crystal  space group  case  theory  remark  result
rhombohedral Y8Pt3PSe4  R-3m  neutral Se monovacancy (V_Se) (site 2 of 2), 32-atom supercell, elemental reference states  r2SCAN  -  ΔE_f 4.66 eV
monoclinic Ba5SnS6 (010) surface  C2/m  film thickness 6.6 Å  LDA  -  ionization potential 3.04 eV
triclinic Sn5Ge6Si5  P1  neutral Ge monovacancy (V_Ge) (site 2 of 6), 32-atom supercell, elemental reference states  r2SCAN  doubtful: a label or description may not fit the structure that was computed  ΔE_f 1.58 eV
cubic AuIn2  Fm-3m  Be replacing In (Be_In), 1/16 substitution  PBEsol  doubtful  density of states within about 0.4 eV of the Fermi energy 0.303 states/eV per atom